DFT results

Compound	Case	Functional	ZPE correction [eV]
gaseous Nb(CF3)Cl4	name: tetrachloro(trifluoromethyl)niobium	ωB97X-D3(BJ)	0.531
gaseous NbCl4(OSiMe3)⁻	doublet, anion of: tetrachloro(trimethylsiloxo)niobium	ωB97X-D3(BJ)	3.289
gaseous YCl2(NMe2)	name: dichloro(dimethylamido)yttrium	ωB97X-D3(BJ)	2.277
gaseous Mo(vtms)(CO)5⁺	doublet, cation of: pentacarbonyl(vinyltrimethylsilane)molybdenum	ωB97X-D3(BJ)	5.392
gaseous CoCp(vtms)	name: (cyclopentadienyl)(vinyltrimethylsilane)cobalt	ωB97X-D3(BJ)	6.562
gaseous Hf(OMe)4(py)⁻	doublet, anion of: tetramethoxo(pyridine)hafnium	ωB97X-D3(BJ)	6.866
gaseous PH(NEt2)2	name: bis(diethylamino)phosphine	ωB97X-D3(BJ)	7.944
gaseous Sc(NH2)(OiPr)2⁺	doublet, cation of: amidodiisopropoxoscandium	ωB97X-D3(BJ)	6.013
gaseous Ni(Me-amd)2	name: bis(N,N'-dimethylacetamidinato)nickel	ωB97X-D3(BJ)	7.186
gaseous Ti(SiH3)(NMe2)3⁺	doublet, rearranged, cation of: tris(dimethylamido)(silyl)titanium	ωB97X-D3(BJ)	7.494
gaseous P(NEtMe)2(OH)	name: bis(ethylmethylamino)(hydroxy)phosphine	ωB97X-D3(BJ)	6.520